{"compound": "LaBi2FeO6", "space_group": "R3", "system": "at 5 GPa", "method": "LAK", "magnetization M [Bohr magnetons per atom]": 0.5}
{"compound": "cubic LuNiBi", "space_group": "F-43m, cubic", "system": "on the lattice of LuNiSb", "method": "PBE+U", "magnetization M [Bohr magnetons per atom]": 0.0}
{"compound": "rhombohedral Co₃Au₃O₈", "space_group": "R32, rhombohedral", "method": "DFT (PBEsol)", "magnetization M [Bohr magnetons per atom]": 0.3}
{"compound": "trigonal Co₂Pd", "space_group": "P-3m1, trigonal", "method": "LDA (VWN)", "magnetization M [Bohr magnetons per atom]": 1.2}
{"compound": "trigonal NiCu", "space_group": "P-3m1, trigonal", "system": "on the lattice of NiPt", "method": "DFT (LDA)", "magnetization M [Bohr magnetons per atom]": 0.2}
{"compound": "BaVS3", "space_group": "P63/mmc", "system": "on the lattice of BaHfS3", "method": "vdW-DF-cx", "magnetization M [Bohr magnetons per atom]": 0.2}
{"compound": "monoclinic VCuI₂F", "space_group": "C2/m, monoclinic", "method": "DFT (r2SCAN)", "magnetization M [Bohr magnetons per atom]": 0.0}
{"compound": "orthorhombic K₃MnNiO₄", "space_group": "Cmcm, orthorhombic", "method": "PBE+U", "magnetization M [Bohr magnetons per atom]": 0.4}